Compound	Space group	Method	Result
monoclinic MgNi₆Al₃	P2₁/m, No. 11	r2SCAN meta-GGA	shortest Ni–Al bond length 2.40 angstrom; Ni–Ni nearest-neighbor distance 2.43 angstrom; shortest Mg–Ni bond length 2.54 angstrom
monoclinic K₄BeF₆	Cc, No. 9	r2SCAN meta-GGA	shortest Be–F bond length 1.55 angstrom; shortest K–F bond length 2.51 angstrom